Simulation summary

compound; space group; theory; remark; formation energy [eV/atom]
LuMn2Si2; I4/mmm; DFT-PBEsol; -; -0.66
PbSrSn2O6; P4/mmm; DFT-PBE; -; -1.76
orthorhombic ordered Ga0.4In0.6P; Imm2; DFT-PBEsol; -; -0.27
Mn8CN; Fm-3m; DFT-PBE; doubtful; -0.13
orthorhombic NbRu2IrO8; Cmm2; DFT (LDA); -; -1.80
hexagonal TaReS2Se2; P-6m2; rev-vdW-DF2; -; -0.59
monoclinic CSiO4; P2_1; DFT (LDA); doubtful: it includes the strain energy of another functional's geometry; -2.07
trigonal LaAl2Ge2; P-3m1; DFT-PBE; -; -0.47